* (101)-oriented alpha-cristobalite SiO2 with 4.9 Q3 Si-OH surface sites per nm², band of the Si-O stretch of OH bonded to Si (mixed with the bend of OH bonded to Si; motion of the slab's own bonds; 6 modes per cell) at the reacting site before the step Mo(CO)6 → Mo(CO)5* + CO, cell area 1.6 nm²: r2SCAN+rVV10 mean length of the stretching bonds 1.630 Å, Cartesian force constant between the bond's two atoms (along the bond) 26.3 eV/Å², share of the named motion in the band 55 %